DFT results

| Formula | Case | Theory | Remark | Gibbs free energy change from the separated reactants to the product complex at 25 °C [kJ/mol] |
|---|---|---|---|---|
| aqueous-phase scission of the silicon–germanium bond in Si(GeH₃)(OH)₂-GeH₃ (a molecular model for SiGe) by the HF₂⁻ ion | no further explicit waters, etchant at 1 mol/L, associative path | ωB97M-V/SMD//B3LYP-D4 | this method missed its lab check; with so few waters the separated reactants lie too high, so the etchant seems too reactive | -92.4 |
| H₂O₂-mediated Si–O bond scission in the SiO₂ model cluster Si(OH)₂F-OSi(OH)₃ in water without cleavage of the etchant's O–O bond | 3 additional explicit water molecules, 1 M etchant, associative mechanism | ωB97M-V/C-PCM//B3LYP-D4 | this method missed its lab check | 45.7 |
| aqueous Ge-O scission with H₃PO₄ as the etching species (Ge(OH)₂F-OGe(OH)₃ cluster for GeO₂) | 3 additional explicit water molecules, 1 M etchant, associative mechanism | LC-ωPBE-D3(BJ)/SMD//B3LYP-D4 | this method missed its lab check | 23.7 |
| acidic hydrolysis of SiF₃-OSi(NH₂)₃ (a SiON cluster model) at the Si-O bond by H₃O⁺ in aqueous solution | 3 additional explicit water molecules, 1 M etchant, associative mechanism | ωB97M-V/C-PCM//B3LYP-D4 | this method missed its lab check | -26.1 |